| compound | space group | theory | result |
|---|---|---|---|
| Cr2OF5 | C2 | r2SCAN+U | volume 11.3 Å³/atom |
| Na₄MnPtS₄ | Ibam, no. 72 | r2SCAN | theoretical least direct gap 1.58 eV |
| CuSi₂P₃ | P3₁, no. 144 | r2SCAN | energy of formation -0.27 eV/atom |
| ScBeSi | P6₃/mmc, no. 194 | PBE | density 3.02 g/cm³; energy above competing phases -29 meV/atom; cohesive energy 4.74 eV/atom; states at Fermi level 0.48 per eV per atom |
| Rh₂VGe | I4/mmm, no. 139 | PBE | net moment 0.28 μB/atom |
| Tl₃MnI₅ | I4/mcm, no. 140 | r2SCAN+U | density 6.12 g/cm³; energy above competing phases 20 meV/atom |
| LiNbO3-type PbZnO3 | R3c | r2SCAN | bulk modulus 149 GPa |
| FeCo₂P₆ | P2₁/c, no. 14 | r2SCAN | net moment 0.00 μB/atom |
| CeNi₆Si₂ | Cmcm, no. 63 | r2SCAN | volume 13.8 Å³/atom |
| ZrVSe₂ | P2₁/m, no. 11 | r2SCAN | shear modulus 58 GPa; Young's modulus 144 GPa |
| Na2ZnCo2O5 | Cm | r2SCAN | energy of formation -1.47 eV/atom |
| RbAgTe | P4/nmm, no. 129 | HSE06 | theoretical least direct gap 1.66 eV |